DFT results

[r2SCAN] Ba3SrLa4V8O24 (P4/mmm), (112) surface (remark: may be polar): surface formation energy = 1.23 J/m²